| Formula | Symmetry | Functional | Calculated VBM–CBM gap [eV] |
|---|---|---|---|
| BaIr₂Ge₂ | Fddd | r²SCAN | 0.00 |
| Sr8MgIn2 | Immm | r²SCAN | 0.00 |
| finnemanite (Pb₅As₃O₉Cl) | - | HSE06 | 3.65 |
| Pd₃Pt₃Au₂ | C2/m | r²SCAN | 0.00 |
| Ag6ZnGa5 | C2/m | r²SCAN | 0.00 |
| Cs₄PdP₂S₈ | P-1 | r²SCAN+rVV10 | 1.98 |
| C7H11CuI2N2 | C2/m | HSE06 | 2.67 |
| LiUI6 | P-31m | HSE06 | 1.68 |